Simulation summary

When the (100) face of ZrBa3O5 [I4/mcm, tetragonal] is calculated with band alignment in G0W0 (on r2SCAN's bands) (remark: about 1.8 eV more on a face of like energy; the crystal distorts in a learned potential), the E_vac − E_VBM (G0W0, lowest-energy surface) is 3.19 eV and the electron affinity χ of the lowest-energy surface from G_0W_0 is -1.42 eV.

We ran band alignment in G0W0 (on r2SCAN's bands) on the (10-1) surface of Ca3Al3N5 [P-1] (remark: about 0.5 eV more on a face of like energy) and found that its E_vac − E_VBM (G0W0, lowest-energy surface) is 4.27 eV and its G0W0 electron affinity is -0.08 eV.

When the (11-20) face of Ba6SrZrB6O18 [R-3, rhombohedral] is calculated with band alignment in G0W0 (on r2SCAN's bands) (remark: about 1.2 eV more on a face of like energy), the E_vac − E_VBM (G0W0, lowest-energy surface) is 5.57 eV and the electron affinity χ of the lowest-energy surface from G_0W_0 is -1.49 eV.

When the (100) surface of K3La(PO4)2 [P21/m] is calculated with band alignment in G0W0 (on r2SCAN's bands) (remark: about 1.4 eV more on a face of like energy), the E_vac − E_VBM (G0W0, lowest-energy surface) is 6.42 eV and the electron affinity χ of the lowest-energy surface from G_0W_0 is -2.11 eV.